Calculated properties

With GGA-PBEsol, we obtain for LaPd2Sb2Zr (11-20) (space group P-3m1) (9.1 Å film) a γ_surf of 1.25 J/m².
With HSE06, we obtain for a Mg substitutional on In (MgIn) (site 3 of 3) in ordered In0.375Ga0.625P0.25As0.75 (space group P1) (1 in 6) a calculated maximum gap around the Fermi energy of 0.763 eV and a calculated occupied-unoccupied gap of 0.000 eV.
With PET-OMat-S (machine-learned potential), we obtain for Ag3In8Zn (space group Pm-3m) a wavenumber of the lowest-lying optical phonon at the Brillouin zone centre (negative if imaginary) of 49.71 cm⁻¹.
With r²SCAN, we obtain for ordered Mg0.25Cd0.5Zn0.25Te0.25S0.75 (space group Cm) an electron effective mass m* of 0.19 m0.
With TM, we obtain for the (100) surface of In4GaP4As (space group Imm2) (6.2 Å film) an EA of 4.67 eV.
With r²SCAN, we obtain for an I substitutional on Se (ISe) (next to 1 Rh and 2 Sb) in a sheet of RhSbSe4 (1 in 24) a substitution energy of 0.39 eV.
Calculations on BaCl6InLi (space group P312) with GGA-PBEsol yield a bulk modulus K of 27 GPa.
Calculations on ordered Cd0.2Hg0.8S (010) (space group Cm) (8.3 Å film) with LDA yield an EA of 5.04 eV.
Calculations on a Bi substitutional on Te (BiTe) (site 2 of 2) in ordered CdSe0.2Te0.8 (space group I-4m2) (1 in 12) with PET-MAD-S 1.6 (machine-learned potential) yield a substitution energy of 1.79 eV.
Calculations on BCrO4 (100) (space group I-4) (4.6 Å film) with MS1 yield an ionization energy of 7.47 eV.
With TASK, we obtain for Ba3SiO5 (tribarium silicate) (space group P-43m) (remark: doubtful) a harmonic average of the effective mass of holes over crystal directions of 1.066 m0.
With r²SCAN, we obtain for Z-phase CrNTa (100) (space group P4/nmm) (7.5 Å film) an average DOS within approximately ±0.2 eV of the Fermi level of 0.675 states/eV per atom.
With GGA-PBEsol, we obtain for Ag2Hf5Ta (space group P-4m2) a calculated E_g of 0.00 eV.
With MACE-MPA-0 (machine-learned potential), we obtain for AlBaGa3 (100) (space group I4mm) (9.1 Å film) a γ_surf of 0.61 J/m².
With AM05, we obtain for a Zn substitutional on Si (ZnSi) in Ta2Si (ditantalum silicide) (space group I4/mcm) (1 in 8) (remark: doubtful: it includes the strain energy of another functional's geometry) a substitution energy of 1.65 eV.
With r²SCAN, we obtain for Ca2Cu2Ga (100) (space group Immm) (8.5 Å film) a γ_surf of 0.94 J/m².